DFT results

We ran DFT (PBEsol) on Li substituting for Sn (Li_Sn) (next to 6 Te) in Sn6SSeTe4 in #164 (sublattice concentration 1/18) (remark: doubtful) and found that its c-axis length is 21.10 Å.
We ran DFT (r2SCAN) on Pd substituting for Cu in CuO in P42/mmc (25% Pd) and found that its c-axis length is 5.175 Å, its mean distance between the dopant and its 4 nearest neighbours is 2.032 Å and its volumetric strain based on volume per atom is 4.116 %.